First-principles data

We ran HSE06+D3(BJ) on Ga₆P₂NAs₃ [P31m, No. 157] and found that its calculated E_g is 0.4 eV.
We ran DFT (PBE) on Li4Sr [P63/mmc] (-2.4% uniaxial strain along [0001]) and found that its calculated E_g is 0.0 eV.
When TaNbN₂ [P6̄m2, No. 187] (pressure: 6 GPa) is calculated with AM05, the calculated E_g is 0.0 eV.
We ran PBE0@PBE on InGaPAs [R3m, No. 160] (under biaxial strain of +0.75% in the (0001) plane) (remark: doubtful: a single step from semilocal orbitals may not be sound here) and found that its calculated minimum direct band gap is 1.054 eV.
We ran MACE-MPA-0 (machine-learned potential) on Sr₃GaNbO₇ [I4mm, No. 107] and found that its atomic volume is 14 Å³/atom.
When Si₂CGe [P3m1, No. 156] (under biaxial strain of -1% in the (0001) plane) is calculated with PET-OMAD-S (machine-learned potential), the atomic volume is 15 Å³/atom.
When PbGa [I-4m2] is calculated with PET-MAD-S 1.6 (machine-learned potential), the atomic volume is 26 Å³/atom.
We ran rev-vdW-DF2 on WMo₃Te₈ [Imm2, No. 44] and found that its atomic volume is 25 Å³/atom.
When LiSbSe₂ [I4₁/amd, No. 141] (under biaxial strain of +1.5% in the (100) plane) is calculated with DFT (PBE), the strain energy per atom is 2.999 meV/atom and the average in-plane stress (σ_xx + σ_yy)/2 (tensile > 0) is 1.404 GPa.
When RbLiNb₂O₆ [R32, No. 155] is calculated with HSE06@PBE, the calculated minimum direct band gap is 3.541 eV.
We ran DFT (r2SCAN) on CoTi [Pm3̄m, No. 221] (remark: doubtful) and found that its total magnetic moment per atom is 0.4 μ_B/atom.
When GeSi₁₅ [Amm2, No. 38] is calculated with DFT (PBEsol) (remark: doubtful), the average electron effective mass is 0.26 mₑ.